DFT results

When tetragonal Ti2SrSb2O (P4/mmm, tetragonal) is calculated with PBEsol+DMFT at 600 K with a fixed double counting, the DMFT magnetic-ion character of the band-edge states (lesser of the two edge values, 0 if there is no gap or a broad band defines it) is 0.0 %.
We ran r²SCAN on CaGdTi2O6 (Pmn21) and found that its net spin moment is 0.60 μB/atom.
We ran r²SCAN on monoclinic MnSrP2 (P2_1/m, monoclinic) and found that its ρ is 4.02 g/cm³, its energy above the lowest-energy combination of other phases is 41 meV/atom, its cohesion energy is 3.89 eV atom⁻¹ and its electronic DOS g(EF) is 0.06 per eV per atom.
We ran r2SCAN+U on rhombohedral BaPtB2O6 (R-3, rhombohedral) (no spin) and found that its mean atomic volume is 12.5 Å³/atom.
When orthorhombic PbBaO3 is calculated with GGA-PBE, the shear elastic modulus is 38.5 GPa and the Young modulus is 102 GPa.
We ran r²SCAN on Mg3Sc2Si3O12 (P21/c) and found that its r2SCAN electronic dielectric constant is 3.02.
We ran GGA-PBE on orthorhombic CrB and found that its ρ is 6.25 g/cm³, its cohesion energy is 5.71 eV atom⁻¹ and its electronic DOS g(EF) is 0.69 per eV per atom. Measurements on it find a density of 6.11 g/cm³ (orthorhombic, theoretical density).
When monoclinic BiCsSiS4 (P2_1/c, monoclinic) is calculated with r²SCAN, the r2SCAN electronic dielectric constant is 5.24.